DFT results

| formula | case | functional | remark | log10 of the reverse-reaction rate per second with zero-point vibrational energy correction, 125 °C | log10 of the reverse-reaction rate per second with zero-point vibrational energy correction, 400 °C |
|---|---|---|---|---|---|
| C₃-back-bonded Si dangling bond near the polar-face interfaces of nitrided SiO2 with 4H-SiC | 0.7 Å into the 4H-SiC from interface 1, the Si face, (0001), of 4H-SiC against nitrided SiO2, total charge 0, reaction: Si-F + H2O → Si-OH + HF | RPBE + transition-state theory with a kT/h prefactor | one path at one site in one model; an end point may not be fully relaxed; not checked against measurements | -9.0 | 0.2 |